Calculated properties

1. cubic MnAg3 (Pm-3m), at the lattice parameters of MnPt3: LDA+SOC density of states within about 0.2 eV of the Fermi level 0.939 states/eV per atom, largest spin moment on one atom 3.739 μB, largest orbital moment on one atom, in size 0.009 μB
2. Ni2PdIn2 (P3m1): DFT-r2SCAN density of states within about 0.2 eV of the Fermi level 0.516 states/eV per atom
3. monoclinic Co3PdGe4 (C2/m): HSE12s density of states within about 0.2 eV of the Fermi level 0.245 states/eV per atom
4. tetragonal ZrPd2Cu (I4/mmm), (110)-plane biaxial strain: -3%: DFT-PBEsol density of states within about 0.2 eV of the Fermi level 0.383 states/eV per atom, mean Fermi velocity 5.174 10⁵ m/s, energy relative to the unstrained cell 31.13 meV/atom, mean in-plane stress, positive in tension -11.00 GPa